DFT results

r2SCAN ΔSCF on r2SCAN+rVV10 geometries run on amorphous Al2O3 surface with F at an areal density of 7.2 atoms/nm², surface Al atom (bonded to 4 O and F, and to Cl of the adsorbate; 1.7 Å below the adsorbate-free surface's top heavy atom) beside intact adsorbed ZrCl4, surface coverage 0.90 nm⁻² (remark: its lab check passed, but had no case like this; one small patch, and a learned potential made the glass; the surface is metastable, as it has a lower form; its calibration, in a metal, may not carry over; a bond of the surface opens) finished: Al 2p3/2 XPS peak position on a binding-energy scale zeroed at the adsorbate-free surface's vacuum level and calibrated with one measured line = 81.65 eV